## monoclinic hafnium(IV) oxide, barium-for-hafnium substitution adjacent to a tungsten-for-hafnium substitution, charge -1, spin 1/2, about C1 symmetry, nucleus: Ba with 8 O at 2.36 to 3.36 Å, part of the defect, 3.69 Å from the atom with the most spin
DD-PBE0 on HSE06 geometries results
remark: the isotropic part lacks core polarization
isotropic ¹³⁷Ba hyperfine coupling a: -2.69 MHz
anisotropic ¹³⁷Ba hyperfine parameter b (A∥ = a + 2b): -0.82 MHz